Simulation summary

When MgFe₄P₁₂ (magnesium iron phosphide) (Im3̄) is calculated with DFT-r2SCAN, the formation energy is -0.33 eV/atom.

We ran r²SCAN+rVV10 on BiSn₂Te₄ (bismuth tin telluride) (Fdd2) and found that its D(E_F) with spin-orbit interaction is 0.32 per eV per atom.

We ran DFT-r2SCAN on Ta₅Nb₂ intermetallic (I4/mmm) and found that its worst-axis ρ_0λ is 6.35 ×10⁻¹⁶ Ω m².

When Sr₃CdPtO₆ (strontium cadmium platinum oxide) (R3̄c) is calculated with DFT-HSE06, the theoretical minimum direct band gap is 3.95 eV, the theoretical band gap including spin-orbit coupling is 3.66 eV and the theoretical spin-orbit-corrected direct band-gap energy is 3.72 eV.

When MoWErNaO₈ (I4̄) is calculated with DFT-r2SCAN, the average volume of sodium atoms by Bader partitioning is 7.8 Å^3, the average volume of erbium atoms by Bader partitioning is 12.4 Å^3, the average volume of tungsten atoms by Bader partitioning is 9.9 Å^3, the average volume of molybdenum atoms by Bader partitioning is 9.5 Å^3 and the average volume of oxygen atoms by Bader partitioning is 13.6 Å^3.

When K2NiF4-type Ba2RuO4 (I4/mmm) is calculated with DFT-r2SCAN, the Ba-5d N(E_F) per eV per Ba atom is 0.044, the Ru-4d N(E_F) per eV per Ru atom is 1.29 and the O-2p N(E_F) per eV per O atom is 0.14.

We ran DFT-r2SCAN on Ba₂Ca₃Au₄ intermetallic (P2₁/c) and found that its worst-axis ρ_0λ is 37.6 ×10⁻¹⁶ Ω m².

We ran DFT-r2SCAN on Ca₂Pd₃Ga₂ intermetallic (C2/m) and found that its reflectivity for light of wavelength 450 nm is 42 %, its reflectivity for light of wavelength 550 nm is 50 %, its reflectivity for light of wavelength 633 nm is 58 % and its reflectivity for light of wavelength 650 nm is 58 %.

We ran DFT-r2SCAN on CoPuSbH (P3m1) and found that its volume is 17.3 Å³ per atom.

When Fe₆ZnGe₆ (iron zinc germanide) (P6/mmm) is calculated with DFT-r2SCAN, the average volume of iron atoms by Bader partitioning is 11.3 Å^3, the average volume of zinc atoms by Bader partitioning is 13.3 Å^3 and the average volume of germanium atoms by Bader partitioning is 16.5 Å^3.

When TaNiSe₃ (tantalum nickel selenide) (Ama2) is calculated with r²SCAN+rVV10, the nearest-neighbour Ni–Se distance is 2.30 Å and the nearest-neighbour Ta–Se distance is 2.48 Å.

We ran DFT-r2SCAN on K6SrO4 (P63mc) and found that its average volume of potassium atoms by Bader partitioning is 20.8 Å^3, its average volume of strontium atoms by Bader partitioning is 17.4 Å^3 and its average volume of oxygen atoms by Bader partitioning is 21.6 Å^3.

We ran DFT-r2SCAN on CaAc₂Si₂ (calcium actinium silicide) (P4/mbm) and found that its Im ε_inter at ħω = 3 eV is 14 and its Im ε_inter at ħω = 5 eV is 7.0.

When ZrIr₂Si₂ (zirconium iridium silicide) (P4/nmm) is calculated with DFT-r2SCAN, the worst-axis ρ_0λ is 22.0 ×10⁻¹⁶ Ω m².

We ran DFT-r2SCAN on Sc₂Mn₂C₃ (scandium manganese carbide) (C2/m) and found that its Sc-3d N(E_F) per eV per Sc atom is 0.35, its Mn-3d N(E_F) per eV per Mn atom is 0.55 and its C-2p N(E_F) per eV per C atom is 0.14.

We ran r²SCAN+rVV10 on the Mössbauer hyperfine parameters of 237Np in Tl₃Ba₂NpS₆ (thallium barium neptunium sulfide) (C2/m) and found that its Np isomer shift relative to NpAl₂ is -19 mm/s.